r²SCAN and r²SCAN+rVV10 predicts that Cs2TiCl6 [Fm-3m] has a largest ω_LO among the polar modes of 376 cm⁻¹. r2SCAN predicts that BiB2O4F [P32] (at 600 K) has a frequency at 50% cumulative lattice thermal conductivity of 44 cm⁻¹ and a frequency at 90% cumulative lattice thermal conductivity of 617 cm⁻¹.